Computed values

| Crystal | Symmetry | Method | Result |
|---|---|---|---|
| BaMgGaGe2 | I-4m2 | r²SCAN | bare plasma frequency ωpl 3.99 eV; rms Fermi velocity ⟨v_F²⟩^(1/2) 6.13 ×10⁵ m/s; electrical resistivity times electron MFP 20.8 ×10⁻¹⁶ Ω m²; smallest principal plasma frequency 3.00 eV; highest plasma frequency ωp in any direction 5.46 eV; electrical resistivity times electron mean free path (ρ·λ) for transport along the best axis 11.9 ×10⁻¹⁶ Ω m² |
| Ti2Ir3In | P4/mmm | r²SCAN | shear modulus of elasticity 89.8 GPa; elastic modulus 236 GPa; ν 0.31; calculated density 14 g/cc; bulk modulus (K) 212 GPa; universal anisotropy 0.21 |
| Pu₃CuRb₂O₁₂ | P-1 | HSE06 | calculated minimum direct energy gap 2.48 eV |
| La2AgC2 | C2/c | r²SCAN | reflectance at 450 nm 31 %; reflectance at 550 nm 48 %; reflectance at 633 nm 52 %; reflectance at 650 nm 52 % |